Computed values

## CsV(SO$_4$)$_2$ in P-3
r2SCAN+U results
quadrupole coupling size (V): 9.49 MHz
highest NQR line (V): 2.03 MHz
field gradient Vzz (S): -2.84 ×10²¹ V/m²
field gradient's asymmetry (S): 0.00
quadrupole coupling size (S): 4.77 MHz
highest NQR line (S): 2.39 MHz

## FeNbF$_6$ in P-1
r2SCAN+U results
bulk modulus: 15 GPa

## C14H12ClNO3 in P-1
r2SCAN+rVV10 results
distance to the next valence band: 0.01 eV

## Ag3Zn2Al in P4/mmm
DFT-r2SCAN results
interband ε2 (3 eV): 13
interband ε2 (5 eV): 2.4